First-principles data

[r²SCAN] La-Mg-Ga compound La5Mg4Ga in P4/mmm, No. 123: mean Bader charge on lanthanum atoms = 0.77 e, mean Bader charge on magnesium atoms = -0.59 e, mean Bader charge on gallium atoms = -1.51 e
[r²SCAN+U] lithium bismuth manganese oxide (Li3BiMnO6) in C2, No. 5: mean atomic spin moment of manganese including its induced spin density = 3 μB
[r²SCAN+rVV10] Sr(H2SO4)(HSO4)2 in P-1: elastic shear modulus = 16.5 GPa, Young's modulus of elasticity = 40.4 GPa, Poisson's ratio = 0.22, ρ = 2.71 g/cm^3, B = 21.4 GPa, universal elastic anisotropy index = 2.2
[r²SCAN] yttrium silicide (Y3Si2) in P4/mbm, No. 127: volume magnetization μ0M = 0.067 T, electron spin polarisation at εF = 16 %
[r²SCAN] BaHfS3 (barium hafnium sulfide) in R-3c, No. 167: basal-plane hole effective mass = 1.3 m_e, c-axis hole effective mass = 1.3 m_e
[r²SCAN] Pd-Cu-Ag compound Pd4CuAg in P4/mmm, No. 123: Pd 4d contribution to N(EF) in states per eV per Pd atom = 1.05, Cu 3d contribution to N(EF) in states per eV per Cu atom = 0.57, Ag 4d contribution to N(EF) in states per eV per Ag atom = 0.086
[r²SCAN+U] K3WF8 in Cmc21: ⟨V_Bader⟩(K) = 18.7 Å3, ⟨V_Bader⟩(W) = 9.3 Å3, ⟨V_Bader⟩(F) = 14.7 Å3
[r²SCAN + SOC] IrTlPbH6 in P3m1: Eg (r2SCAN+SOC) = 2.14 eV
[r²SCAN+rVV10] cerium silver mercury chloride (CeAg2HgCl8) in P2/m, No. 10: formation energy = -1.37 eV/atom
[HSE] Sr3InCrO6 in R-3c: largest unsigned sphere-projected magnetic moment among chromium sites = 2.46 μB
[r²SCAN+U] barium chromium plutonium oxide (Ba3Cr2PuO9) in P-3m1, No. 164: EFG tensor eigenvalue Vzz for Cr = -0.107 ×10²¹ V/m², Cr-site field-gradient asymmetry parameter = 0.00, modulus of the chromium nuclear quadrupole coupling e²Qq/h = 0.387 MHz, Cr NQR frequency ν_NQR (highest line) = 0.194 MHz
[r²SCAN] TbRu3B2 in P6/mmm: interband ε2 at 3 eV = 15, interband ε2 at 5 eV = 7.7